## Ru3Co2Al5 (space group R-3m), at 3 GPa
DFT (r2SCAN) results
spectral reflectance at 589 nm: 40.89 %
n at 589 nm: 2.914
extinction coefficient at 589 nm: 2.097
n at 193 nm: 2.493
extinction coefficient at 193 nm: 1.428

## FeRhPt4 (space group Amm2)
DFT (r2SCAN) results
spectral reflectance at 589 nm: 68.71 %
n at 589 nm: 2.817
extinction coefficient at 589 nm: 4.631
n at 193 nm: 1.148
extinction coefficient at 193 nm: 1.695

## VAg8 (space group I4/mmm), in the unit cell of VPt8
DFT (r2SCAN) results
spectral reflectance at 589 nm: 73.20 %
n at 589 nm: 1.858
extinction coefficient at 589 nm: 4.424
n at 193 nm: 1.137
extinction coefficient at 193 nm: 1.694

## UNi4Zn (space group F-43m), +2.4% biaxial strain in the (001) plane, other dimensions held
DFT (PBEsol) results
spectral reflectance at 589 nm: 59.41 %
n at 589 nm: 3.567
extinction coefficient at 589 nm: 3.780
n at 193 nm: 1.186
extinction coefficient at 193 nm: 2.468

## β-tin Si (space group I41/amd)
DFT-LDA results
spectral reflectance at 589 nm: 69.95 %
n at 589 nm: 4.649
n at 193 nm: 0.406
extinction coefficient at 193 nm: 2.782
lab value: Si (Fd-3m): refractive index = 3.5 (at 1300 nm)

## Mg4HgTe5 (space group R-3m)
revTPSS results
spectral reflectance at 589 nm: 37.41 %
n at 589 nm: 3.864
extinction coefficient at 589 nm: 1.018
n at 193 nm: 1.297
extinction coefficient at 193 nm: 2.510

## Pd7AuIn4 (space group P-6m2), on the lattice of Ni7AuIn4
DFT (r2SCAN) results
spectral reflectance at 589 nm: 67.98 %
n at 589 nm: 1.514
extinction coefficient at 589 nm: 3.549
n at 193 nm: 1.639
extinction coefficient at 193 nm: 1.397

## InB4P3N2 (space group R3m)
r2SCAN+rVV10 results
spectral reflectance at 589 nm: 30.21 %
n at 589 nm: 2.009
extinction coefficient at 589 nm: 1.568
n at 193 nm: 2.867
extinction coefficient at 193 nm: 1.778

## Ga4SbBi3 (space group P-43m)
DFT (PBEsol) results
spectral reflectance at 589 nm: 41.81 %
extinction coefficient at 589 nm: 1.933
n at 193 nm: 0.680
extinction coefficient at 193 nm: 2.015

## ordered Ba1.5Sr0.5NiSbO6 (space group P-4m2)
DFT (r2SCAN) results
remark: doubtful: a missing or small moment may come from starting with too little spin, or none
spectral reflectance at 589 nm: 33.44 %
n at 589 nm: 1.486
extinction coefficient at 589 nm: 1.658
n at 193 nm: 1.888
extinction coefficient at 193 nm: 0.115

## Al5NAs2Sb2 (space group Cm)
TPSS results
spectral reflectance at 589 nm: 31.38 %
n at 589 nm: 3.509
extinction coefficient at 589 nm: 0.348
n at 193 nm: 1.170
extinction coefficient at 193 nm: 2.405

## MoIr3Pt4 (space group I4/mmm)
r2SCAN-L results
spectral reflectance at 589 nm: 73.57 %
n at 589 nm: 2.839
extinction coefficient at 589 nm: 5.313
n at 193 nm: 1.181
extinction coefficient at 193 nm: 1.733

## IrGa (space group Pnma)
DFT (PBEsol) results
spectral reflectance at 589 nm: 55.20 %
n at 589 nm: 3.414
extinction coefficient at 589 nm: 3.316
n at 193 nm: 2.353
extinction coefficient at 193 nm: 2.341

## Sr2HgGe (space group P4/mmm), ordered, space group P4/mmm, 33% unlike pairs
DFT (r2SCAN) results
remark: doubtful
spectral reflectance at 589 nm: 58.08 %
n at 589 nm: 1.879
extinction coefficient at 589 nm: 3.105
extinction coefficient at 193 nm: 1.538

## Ca2CdCuO4 (space group Cmmm)
DFT (r2SCAN) results
spectral reflectance at 589 nm: 24.83 %
n at 589 nm: 2.334
n at 193 nm: 1.857
extinction coefficient at 193 nm: 0.711

## Ga6N3P2As (space group Pmm2)
DFT (PBEsol) results
spectral reflectance at 589 nm: 30.23 %
n at 589 nm: 3.399
extinction coefficient at 589 nm: 0.371
n at 193 nm: 2.006
extinction coefficient at 193 nm: 2.583

## Mg7MnO8 (space group P4/mmm), +1% uniaxial strain along [110], other dimensions held
DFT (PBEsol) results
spectral reflectance at 589 nm: 9.750 %
n at 589 nm: 1.908
extinction coefficient at 589 nm: 0.002
n at 193 nm: 2.006
extinction coefficient at 193 nm: 0.497

## 4H-Ge (space group P63/mmc)
DFT (PBEsol) results
spectral reflectance at 589 nm: 49.50 %
n at 589 nm: 4.913
extinction coefficient at 589 nm: 1.987
n at 193 nm: 0.796
extinction coefficient at 193 nm: 2.551
lab value: Ge (Fd-3m): refractive index = 4.02 (at 400 nm)

## MnB4 (space group Pnnm), +0.75% uniaxial strain parallel to [100]
DFT (PBEsol) results
spectral reflectance at 589 nm: 40.46 %
n at 589 nm: 4.206
extinction coefficient at 589 nm: 1.075
n at 193 nm: 2.174
extinction coefficient at 193 nm: 1.816

## 3R-NbS2
r2SCAN+D3(BJ) results
spectral reflectance at 589 nm: 25.64 %
n at 589 nm: 3.022
extinction coefficient at 589 nm: 0.285
n at 193 nm: 1.974
extinction coefficient at 193 nm: 2.160

## PdSn (space group Pnma)
DFT (r2SCAN) results
spectral reflectance at 589 nm: 59.84 %
n at 589 nm: 3.091
extinction coefficient at 589 nm: 3.749
n at 193 nm: 1.172
extinction coefficient at 193 nm: 1.931

## Sn3S2SeTe3 (space group R3)
rev-vdW-DF2 results
spectral reflectance at 589 nm: 36.37 %
n at 589 nm: 2.184
extinction coefficient at 589 nm: 1.895
n at 193 nm: 1.001
extinction coefficient at 193 nm: 2.078

## NaCd2InS4 (space group Fmm2)
hybrid DFT (HSE06) results
spectral reflectance at 589 nm: 16.49 %
n at 589 nm: 2.368
extinction coefficient at 589 nm: 0.000
n at 193 nm: 2.664
extinction coefficient at 193 nm: 1.349

## Zr2AuZn3 (space group R-3m)
DFT (PBEsol) results
spectral reflectance at 589 nm: 54.67 %
n at 589 nm: 2.606
extinction coefficient at 589 nm: 3.161
n at 193 nm: 1.085
extinction coefficient at 193 nm: 2.552

## Ir2HgGa (space group Fm-3m)
DFT (PBEsol) results
remark: doubtful
spectral reflectance at 589 nm: 48.57 %
n at 589 nm: 2.937
extinction coefficient at 589 nm: 2.710

## Ti2Ag5 (space group I4/mmm)
AM05 results
spectral reflectance at 589 nm: 72.12 %
n at 589 nm: 2.151
extinction coefficient at 589 nm: 4.575
n at 193 nm: 0.950
extinction coefficient at 193 nm: 1.717

## Zr2Ta3Cr (space group R-3m), +1.2% uniaxial strain parallel to [1-100]
DFT (PBEsol) results
spectral reflectance at 589 nm: 61.67 %
n at 589 nm: 4.035
extinction coefficient at 589 nm: 4.094
n at 193 nm: 1.386
extinction coefficient at 193 nm: 2.693

## MoPt2Co (space group Cmcm), in the unit cell of MoRh2Co
DFT (PBEsol) results
spectral reflectance at 589 nm: 63.37 %
n at 589 nm: 4.689
extinction coefficient at 589 nm: 4.340
n at 193 nm: 1.194
extinction coefficient at 193 nm: 2.399

## RuCuAl3 (space group I4mm)
DFT (PBEsol) results
spectral reflectance at 589 nm: 47.84 %
n at 589 nm: 3.228
extinction coefficient at 589 nm: 2.623
extinction coefficient at 193 nm: 2.559

## SrCu2S4 (space group I41/a)
DFT (PBEsol) results
spectral reflectance at 589 nm: 45.39 %
n at 589 nm: 1.700
extinction coefficient at 589 nm: 2.272
n at 193 nm: 1.881
extinction coefficient at 193 nm: 1.599

## WAu5 (space group P-62m), +2.4% equibiaxial strain in (0001), other strain components zero
DFT (r2SCAN) results
spectral reflectance at 589 nm: 48.42 %
n at 589 nm: 3.786
extinction coefficient at 589 nm: 2.541
n at 193 nm: 1.250
extinction coefficient at 193 nm: 1.974

## In3Sn (space group P63/mmc)
DFT (r2SCAN) results
spectral reflectance at 589 nm: 90.83 %
n at 589 nm: 1.035
extinction coefficient at 589 nm: 6.403
n at 193 nm: 0.159
extinction coefficient at 193 nm: 1.878